Simulation summary

Q: What does HSE give for a Ti₃Cu(110) slab (space group P4/mmm) (6.1 Å thick film)?
A: The density of states within about 0.2 eV of the Fermi energy is 0.924 states/eV per atom.

Task: estimate the r²SCAN result for Ni2In3Bi (space group Fmm2).
Answer: calculated band gap 0.0 eV

Q: What does GGA-PBEsol give for a neutral Si-on-Pt antisite (5-fold site) in Sc2Pt3CuSi4 (space group P-4m2) (40-atom cell)?
A: The density of states within about 0.4 eV of the Fermi energy is 0.385 states/eV per atom.

Task: estimate the HSE result for vanadium on the Hf site in a sheet of Hf₃S₄Se₂ (1 of 12 replaced).
Answer: CBM depth below vacuum 5.4 eV

Task: estimate the HSE result for InGa₃Al₄Sb₇As (space group P1).
Answer: volume per atom 29 A^3/atom

Q: What does r²SCAN give for B on the C site in Nb₃Mo₃CN₅ (space group P3m1) (1 of 4 replaced)?
A: The substitution energy E_sub is 0.1 eV.

Task: estimate the MACE-MPA-0 (machine-learned potential) result for ordered Sc₃Hf₀.₅Zr₀.₅ (space group Pmm2).
Answer: enthalpy of formation 0.0 eV/atom

Q: What does GGA-PBEsol give for a LaNi₂Si₂(100) slab (space group P4/nmm) (6.1 Å thick film)?
A: The surface energy σ is 1.6 J/m2.

Q: What does PBEsol+DMFT give for a neutral Mg vacancy in MgRh2NiN (space group P4/mmm) (30-atom cell)?
A: The maximum PM-phase persistent d-shell moment is 0.169 Bohr magnetons and the maximum instantaneous local moment of a d shell is 1.236 Bohr magnetons.

Task: estimate the HSE result for a BaRhTeO₆(112̄0) slab (space group P312) (5.2 Å thick film).
Answer: CBM depth below vacuum 4.7 eV

Q: What does r2SCAN+rVV10 give for Te substituting for Ca (site 2 of 2) in Ca3V2O8 (space group C2/m) (1 in 12) (remark: doubtful: differences from other cells or methods may come from unequal k-meshes, smearings or other settings)?
A: The max. atomic spin moment m_s is 0.386 Bohr magnetons.

Task: estimate the rev-vdW-DF2 result for Au on the Hg site in CdHg₂Te₃ (space group I4̄m2) (1 of 10 replaced).
Answer: calculated E_gap (HOMO-LUMO) 0.000 eV

Task: estimate the PET-OMat-S+D3(BJ) (machine-learned potential) result for Al substituting for Cd (site 3 of 3) in Cd3AsI3 (space group Pm) (1 in 12).
Answer: substitution energy E_sub 0.1 eV

Task: estimate the SOGGA result for a neutral P vacancy (next to 3 Pt) in La2PtPdP2 (space group P-6m2) (24-atom cell, from the pure elements) (remark: doubtful: it includes the strain energy of another functional's geometry).
Answer: defect formation energy 3.5 eV

Task: estimate the GGA-PBEsol result for Nb substituting for Ti in Ti3Ag3S8 (space group R-3m) (1 in 6).
Answer: density of states within about 0.4 eV of the Fermi energy 0.388 states/eV per atom

Q: What does r²SCAN give for a neutral Ge vacancy (site 1 of 2) in YGe2TaO8 (space group I-4m2) (36-atom cell)?
A: The net spin magnetization integrated over the cell is 4 Bohr magnetons and the max. atomic spin moment m_s is 0.692 Bohr magnetons.

Task: estimate the GGA-PBEsol result for Y₂RuFe₃ (space group P6₃/mmc).
Answer: enthalpy of formation -0.1 eV/atom

Q: What does rev-vdW-DF2 give for Pt substituting for Nb (next to 2 Au and 12 Nb) in Nb3Au2 (space group I4/mmm) (1 in 15) (remark: doubtful: it includes the strain energy of another functional's geometry)?
A: The substitution energy E_sub is 0.0 eV.

Task: estimate the HISS result for a BaPtTeO₆(112̄0) slab (space group P312) (7.9 Å thick film) (remark: doubtful: the cells may differ in a second way, such as a distortion that only some of them made, so their differences needn't come from the stated change).
Answer: ionization energy 7.2 eV

Q: What does PET-MAD-S 1.6 (machine-learned potential) give for Rb₂CdF₄ (space group I4/mmm)?
A: The softest optical mode frequency at q = 0 (negative if unstable) is 58.17 cm^-1.

Q: What does r²SCAN give for the (112̄0) face of lithium sulfide (Li₂S) (space group P6₃/mmc) (7.8 Å thick film)?
A: The ionization energy is 5.3 eV.

Q: What does GGA-PBEsol give for Au₂Sn₂Sb (space group Cmc2₁)?
A: The Debye temperature from elastic constants is 126.1 K.

Q: What does HSE give for Ba₂PN₃ (space group P1̄)?
A: The calculated E_g^dir is 3.068 eV.

Q: What does MVS give for the (010) surface of Cs2AuCdO (space group P21/m) (9.7 Å film)?
A: The CBM depth below vacuum is 1.7 eV.

Task: estimate the HISS result for a Mg₂CdHgTe₄(112̄0) slab (space group P3m1) (9.2 Å thick film).
Answer: CBM depth below vacuum 3.5 eV

Task: estimate the r²SCAN result for Sr2Na4SeS3 (space group Cm).
Answer: average electron effective mass 0.29 mₑ

Q: What does vdW-DF2 give for YMn2Si (space group R3m)?
A: The density of states within about 0.2 eV of the Fermi energy is 0.793 states/eV per atom and the average v_F is 2.474 10⁵ m/s.

Q: What does AM05 give for a Sn₃P₄(112̄0) slab (space group R3̄m) (4.1 Å thick film) (remark: doubtful: it includes the strain energy of another functional's geometry)?
A: The surface energy σ is 0.4 J/m2.

Task: estimate the PET-OMat-S (machine-learned potential) result for a neutral Ir vacancy in BaIrP (space group P213) (48-atom cell, from the pure elements).
Answer: defect formation energy 0.8 eV

Task: estimate the r²SCAN result for the (100) surface of SrMg2Ag4 (space group I4/mmm) (7.2 Å film).
Answer: average nearest-neighbor distance 2.837 Å, height difference between the highest and lowest nuclei in the film 6.075 Å and min. internuclear distance 2.751 Å

Task: estimate the vdW-DF2 result for MnAgIn2S4 (space group I-42m).
Answer: calculated band gap 0.0 eV

Q: What does r2SCAN+rVV10 give for a Ta₄Mo(0001) slab (space group R3̄m) (14.1 Å thick film)?
A: The density of states within about 0.2 eV of the Fermi energy is 1.194 states/eV per atom.